Computed values

We ran DFT (PBEsol) on La2YScO6 (P21/c) and found that its effective mass of electrons is 1.49 mₑ. We ran PET-OMAD-S (machine-learned potential) on Pb3Sn3Se2Te4 (C2/m) and found that its compression modulus is 42 GPa. We ran vdW-DF-cx on SrCu3 (R-3m) and found that its cell volume per atom is 19.5 Å³/atom. We ran HSE12 on a (10-10)-oriented surface of V<sub>2</sub>W (P6<sub>3</sub>/mmc, #194) (4.2 Å film) and found that its computed band gap E<sub>g</sub> is 0.00 eV. When a (100)-oriented surface of Al<sub>2</sub>ScSi (I-4m2, #119) (7.7 Å film) is calculated with r2SCAN meta-GGA, the ⟨d<sub>NN</sub>⟩ is 2.674 angstrom, the film thickness measured between the outermost atomic centers is 6.232 angstrom and the shortest interatomic contact is 2.535 angstrom. We ran HLE17 on a (111) film of NbW (about 7 Å thick, with Ta for the outermost Nb) and found that its density of states within about 0.2 eV of the Fermi energy is 1.103 states/eV per atom. We ran DFT-LDA on a (010)-oriented surface of Al<sub>6</sub>Cu<sub>2</sub>RuW (Amm2, #38) (8.5 Å film) and found that its WF is 4.44 eV. When the (101) surface of Y5PtZn4 (P4/mmm) (10.4 Å film) is calculated with HSE06 hybrid DFT, the density of states within about 0.2 eV of the Fermi energy is 0.654 states/eV per atom. When Ba3P2O2Se6 (P-3m1) is calculated with B3LYP, the cell volume per atom is 29.9 Å³/atom. We ran vdW-DF-C09 on the point defect Ag<sub>Cu</sub> in cubic tricopper nitride (1 in 24) (remark: doubtful: it includes the strain energy of another functional's geometry) and found that its substitutional energy is 0.77 eV. When GeNbPt (P-6m2, #187) is calculated with rev-vdW-DF2, the density of states within about 0.4 eV of the Fermi energy is 0.691 states/eV per atom. When the neutral point defect V<sub>Ni</sub> in Ni<sub>2</sub>Se<sub>3</sub> (R-3c, #167) (30-atom cell, Ni-rich) is calculated with r2SCAN meta-GGA, the E<sub>f</sub> is 1.36 eV. When a (010)-oriented surface of Ni<sub>2</sub>Si<sub>4</sub>Zr<sub>3</sub> (C2/m, #12) (7.8 Å film) is calculated with DFT-LDA (remark: doubtful: it includes the strain energy of another functional's geometry), the surface energy is 2.37 J/m2. We ran HSE06 hybrid DFT on a (110) thin film of Fe<sub>4</sub>NiPt (about 8 Å thick (on the ordered crystal's own axes), with Co for the outermost Fe) and found that its WF is 4.43 eV. When the point defect P<sub>Se</sub> (site 2 of 4) in Cd<sub>3</sub>SSe<sub>2</sub> (P3m1, #156) (8.33% P) is calculated with DFT (PBEsol) (remark: doubtful: the moment doesn't fit the electron count, so bands are partly filled on this k-mesh), the net spin magnetic moment per cell is 0.552 μ_B and the highest spin moment of any atom is 0.076 μ_B. When C15 TaV2 (Fd-3m) is calculated with WC, the density of states within about 0.4 eV of the Fermi energy is 1.363 states/eV per atom. When a (010) thin film of NiSe<sub>4</sub>V<sub>2</sub> (about 8 Å thick) is calculated with optPBE-vdW, the density of states within about 0.2 eV of the Fermi energy is 0.801 states/eV per atom. We ran r2SCAN meta-GGA on a (100)-oriented surface of In<sub>8</sub>Sr (I4/mmm, #139) (19.6 Å film) and found that its computed band gap E<sub>g</sub> is 0.00 eV. When ordered Cd<sub>2</sub>SnSe<sub>0.5</sub>S<sub>3.5</sub> (Pm, #6) is calculated with HSE06 hybrid DFT, the ΔE<sub>f</sub> is -0.58 eV/atom. When a (010)-oriented surface of As<sub>2</sub>Ni<sub>3</sub>Sb<sub>2</sub> (P2<sub>1</sub>/c, #14) (12.7 Å film) is calculated with HISS (remark: doubtful: it includes the strain energy of another functional's geometry), the surface energy is 0.85 J/m2. We ran optB86b-vdW on a (110)-oriented surface of AgY<sub>4</sub>Zn (P4/mmm, #123) (12.5 Å film) and found that its density of states within about 0.2 eV of the Fermi energy is 1.422 states/eV per atom. When the neutral point defect Vac<sub>C</sub> (next to 2 Nb, 3 Ta and 1 V) in C<sub>3</sub>NbTa<sub>3</sub>V<sub>2</sub> (Cm, #8) (27-atom cell, from the pure elements) is calculated with r2SCAN+SOC (remark: doubtful: it includes the strain energy of another functional's geometry), the E<sub>f</sub> is 2.94 eV. We ran SevenNet-l3i5 (machine-learned potential) on Al<sub>2</sub>As<sub>5</sub>Ga<sub>8</sub>N<sub>4</sub>P (Pm, #6) and found that its aggregate compressional wave velocity V<sub>P</sub> is 4.939 km s⁻¹, its transverse wave speed c<sub>T</sub> in a polycrystalline solid is 2.362 km s⁻¹ and its θ<sub>D</sub> from elastic constants is 300.6 K. When a (010) thin film of La<sub>2</sub>OS<sub>2</sub> (about 8 Å thick (on the ordered crystal's own axes), with Se for the outermost S) is calculated with PBEsol+D3(BJ), the electron affinity (EA) is 3.22 eV. We ran HSE06 hybrid DFT on the (11-20) surface of Ce2O2S (P-3m1) (5.9 Å film) (remark: doubtful) and found that its computed band gap E<sub>g</sub> is 1.21 eV. We ran r2SCAN meta-GGA on the neutral point defect V<sub>Co</sub> in CoNb<sub>2</sub>Rh (P4/mmm, #123) (32-atom cell, from the pure elements) and found that its E<sub>f</sub> is 1.64 eV. When the (11-20) surface of Ba2SnTe3 (P-3m1) (4.8 Å film) is calculated with r2SCAN meta-GGA, the surface energy is 0.32 J/m2. We ran r2SCAN meta-GGA on the point defect Au<sub>Pd</sub> in CaGe<sub>2</sub>PdPt (I-4m2, #119) (1 in 5) and found that its substitutional energy is 0.88 eV. We ran r2SCAN+D3(BJ)-ATM on a neutral N vacancy (site 1 of 2) in La3Si2N3O4 (I-4m2) (48-atom cell, from the pure elements) (remark: doubtful: the cell isn't fully relaxed) and found that its E<sub>f</sub> is 3.40 eV. When CuIrNi<sub>6</sub> (Fmmm, #69) is calculated with DFT (PBEsol), the cell volume per atom is 11.0 Å³/atom. We ran r2SCAN meta-GGA on a (010)-oriented surface of Co<sub>5</sub>IrSc<sub>6</sub> (Cmmm, #65) (6.6 Å film) and found that its ⟨d<sub>NN</sub>⟩ is 2.680 angstrom, its film thickness measured between the outermost atomic centers is 4.471 angstrom and its shortest interatomic contact is 2.620 angstrom. We ran r2SCAN meta-GGA on the point defect Au<sub>Zn</sub> in indium gallium zinc oxide (R3m, #160) (1 in 4) and found that its substitutional energy is 5.15 eV.